| formula | symmetry | theory | remark | formation energy from the elements [eV per atom] |
|---|---|---|---|---|
| CsAuF₄ | P4/mmm | SG4 | - | -1.58 |
| Pb₄SiC₃ | P-6m2 | r2SCAN+rVV10 | - | 1.78 |
| Ba2GaSe | Cmcm | r2SCAN meta-GGA | - | -1.39 |
| Ta2Te9 | C2/c | DFT-LDA | doubtful: it includes the strain energy of another functional's geometry | -0.10 |
| TiCr₄Mo₂ | R-3m | DFT (PBEsol) | - | -0.01 |
| Ta₂Ni₃PdAu₂ | I2₁2₁2₁ | r2SCAN meta-GGA | - | -0.19 |
| WMoTe₄ | Amm2 | r2SCAN meta-GGA | doubtful: it includes the strain energy of another functional's geometry | -0.18 |
| Nb₂Mo₂Cr₆CoNi | P2/m | HSE06 hybrid DFT | - | 0.66 |